Calculated properties

ordered InAs0.5P0.5 (Cm) was studied in r2SCAN meta-GGA, where its calculated band gap equals 0.6 eV.
Within WC, YScAl4 (F-43m) is found to have a volume of 19 Å³/atom.
Within HLE17, HfTiNbGe (P4mm) is found to have a density of states within about 0.2 eV of the Fermi level of 0.820 states/eV per atom and a mean Fermi velocity of 3.168 10⁵ m/s.
Pt4SiGe3 (Pm) was studied in r2SCAN+SOC, where its volume equals 16 Å³/atom.
chalcopyrite ZnSnN2 (+0.5% biaxial strain in the (001) plane) was studied in HSE06 hybrid DFT, where its volume equals 14 Å³/atom.
K2VCl3F (Immm) was studied in HSE06 hybrid DFT (remark: not the ground state), where its volume equals 24 Å³/atom.
Within Hartree-Fock+SOC, AgLiHgSiTe4 (I-4) (remark: without LO-TO splitting) is found to have a top optical phonon of 390 cm-1.
Within GAM, NbNi2Al3 (P4/mmm) is found to have a lowest optical phonon at the zone centre (negative if imaginary) of 138.5 cm⁻¹.
Within HSE06 hybrid DFT, Sc2ZnSnO6 (R3) is found to have a volume of 12 Å³/atom.
Cs2AuI (Fm-3m) was studied in LDA (VWN), where its mean electron mass equals 0.40 m_e.
Within DFT (PBEsol), HgGa2S2Se2 (C2) is found to have a lowest optical phonon at the zone centre (negative if imaginary) of 48.92 cm⁻¹.
As measured, GeBi2Te4 (R-3m) has a = 4.323 Å (trigonal) and a density of 7.54 g/cm³ (hexagonal). GeBi2Te4 (R-3m) was studied in r2SCAN+rVV10, where its lattice constant a equals 4.335 Å, its lattice constant c equals 41.88 Å, its density equals 7.315 g/cm³ and its mean distance to the nearest neighbour equals 3.027 Å.
ordered Al0.5In0.5Te (Cm) was studied in r2SCAN meta-GGA, where its volume equals 29 Å³/atom.
Pb2CdS2Se (I4/mmm) was studied in HSE06 hybrid DFT, where its calculated band gap equals 0.6 eV.
Within r2SCAN meta-GGA, Cr4In (P-1) is found to have a density of 8.223 g/cm³, a mean distance to the nearest neighbour of 2.499 Å and a mean distance from In to its 14 nearest neighbours of 2.782 Å.
CaS2 (Cmcm) was studied in SevenNet-l3i5 (machine-learned potential), where its shear modulus (Hill average) equals 16.84 GPa, its Young's modulus (Hill average) equals 43.92 GPa, its Poisson's ratio (Hill average) equals 0.304, its longitudinal speed of sound in a polycrystal equals 4.960 km/s, its transverse speed of sound in a polycrystal equals 2.633 km/s and its elastic Debye temperature equals 304.8 K.